An O atom (neighbours Ga at 1.83 Å (which has 4 O), Zn at 1.92 Å (4 O), Zn at 1.92 Å (4 O); 3.5 Å from the defect) at an O vacancy (charge 0; the missing O was bonded to 2 In and 1 Ga; nearest metals Ga at 1.6 Å, In at 1.7 Å, In at 2.2 Å, Zn at 2.7 Å and Ga at 2.7 Å) in amorphous multicomponent oxide with In, Ga and Zn cations in a mole ratio of 1:3:2 (1 eV broadening, energies calibrated against the measured ZnO peak) was studied in r2SCAN with half a core hole (remark: not checked against measurements; a learned potential made the glass), where its maximum cross-section σ_max of the 1st of 3 O K-edge absorption peaks equals 1.14 Mb, its oxygen K-edge photoabsorption cross section at peak 2 of 3 equals 0.63 Mb and its oxygen K-edge X-ray absorption cross section at peak 3 of 3 equals 0.59 Mb. An O atom (neighbours Ga at 1.89 Å (which has 4 O), Zn at 1.96 Å (4 O), Zn at 2.04 Å (4 O), Zn at 2.09 Å (5 O); 2.46 Å from the defect) at an O vacancy (charge +2; the missing O was bonded to 1 In and 3 Zn; nearest metals Zn at 2.0 Å, Zn at 2.3 Å, In at 2.4 Å, Zn at 2.6 Å and Zn at 3.3 Å) in amorphous multicomponent oxide with In, Ga and Zn cations in a mole ratio of 1:1:4 (1 eV broadening, energies calibrated against the measured ZnO peak) was studied in r2SCAN with half a core hole (remark: not checked against measurements; a learned potential made the glass), where its maximum cross-section σ_max of the 1st of 2 O K-edge absorption peaks equals 1.44 Mb and its oxygen K-edge photoabsorption cross section at peak 2 of 2 equals 0.47 Mb. Within LAK with a full core hole on r2SCAN geometries, an O atom (neighbours Ga at 1.83 Å (which has 4 O), Ga at 1.86 Å (4 O), Ga at 1.96 Å (5 O)) in amorphous indium gallium oxide with an atomic In:Ga ratio of 1:1 (defect-free quenched configuration #3, spectral broadening 1 eV, measured ZnO peak used as the energy calibration standard) (remark: not checked against measurements; a learned potential made the glass) is found to have a maximum cross-section σ_max of the 1st of 2 O K-edge absorption peaks of 1.31 Mb and an oxygen K-edge photoabsorption cross section at peak 2 of 2 of 0.42 Mb. Within r2SCAN with half a core hole, an O atom (neighbours Ga at 1.89 Å (which has 4 O), Ga at 2.05 Å (5 O), In at 2.32 Å (5 O), In at 2.35 Å (5 O); 2.8 Å from the defect) at an O vacancy (charge 0; the missing O was bonded to 3 In and 1 Zn; nearest metals Zn at 1.6 Å, In at 1.6 Å, In at 2.3 Å, In at 2.5 Å and Ga at 3.6 Å) in am-InGaZnO₄ (1 eV broadening, energies calibrated against the measured ZnO peak) (remark: not checked against measurements; a learned potential made the glass) is found to have a maximum cross-section σ_max of the 1st of 2 O K-edge absorption peaks of 1.35 Mb and an oxygen K-edge photoabsorption cross section at peak 2 of 2 of 0.86 Mb. Within r2SCAN with a full core hole, an O atom (neighbours Ga at 1.82 Å (which has 4 O), In at 2.19 Å (6 O), In at 2.34 Å (6 O), In at 2.35 Å (5 O)) in amorphous In-Ga-Zn oxide (In:Ga:Zn = 2:1:1) (defect-free, quenched sample 4, 1 eV broadening, energy scale calibrated to ZnO's measured peak) (remark: not checked against measurements; a learned potential made the glass) is found to have a maximum cross-section σ_max of the 1st of 2 O K-edge absorption peaks of 1.01 Mb and an oxygen K-edge photoabsorption cross section at peak 2 of 2 of 0.71 Mb. An O atom (neighbours Zn at 1.94 Å (which has 4 O), In at 2.16 Å (6 O), In at 2.17 Å (6 O), In at 2.23 Å (6 O)) in amorphous multicomponent oxide with In, Ga and Zn cations in a mole ratio of 5:1:3 (defect-free quenched configuration #4, spectral broadening 1 eV, measured ZnO peak used as the energy calibration standard) was studied in r2SCAN with a full core hole (remark: not checked against measurements; a learned potential made the glass), where its maximum cross-section σ_max of the 1st of 2 O K-edge absorption peaks equals 1.24 Mb and its oxygen K-edge photoabsorption cross section at peak 2 of 2 equals 1.03 Mb. An O atom (of a hydroxyl; neighbours Zn at 1.97 Å (which has 4 O), Zn at 2.07 Å (4 O), Zn at 2.15 Å (4 O); H at 1.006 Å; 1.01 Å from the defect) at interstitial H (charge +1; as a hydroxyl; nearest metals Zn at 2.4 Å, Zn at 2.5 Å, Zn at 2.6 Å, In at 2.7 Å and Zn at 2.8 Å) in amorphous indium zinc oxide with an atomic In:Zn ratio of 1:3 (1 eV broadening, energies calibrated against the measured ZnO peak) was studied in r2SCAN with half a core hole (remark: not checked against measurements; a learned potential made the glass; includes a lasting rearrangement of the glass), where its O K-edge XANES peak cross-section (only peak) equals 1.49 Mb. An O atom (of a hydroxyl; neighbours In at 2.13 Å (which has 6 O), In at 2.18 Å (6 O), In at 2.25 Å (6 O); H at 0.975 Å; 0.98 Å from the defect) at interstitial H (charge +1; as a hydroxyl; nearest metals In at 2.4 Å, In at 2.5 Å, In at 2.6 Å, Ga at 3.1 Å and In at 3.1 Å) in amorphous In-Ga-Zn oxide (In:Ga:Zn = 3:1:1) (1 eV broadening, energy scale calibrated to ZnO's measured peak) was studied in r2SCAN with a full core hole (remark: not checked against measurements; a learned potential made the glass), where its maximum cross-section σ_max of the 1st of 2 O K-edge absorption peaks equals 1.69 Mb and its oxygen K-edge photoabsorption cross section at peak 2 of 2 equals 1.20 Mb.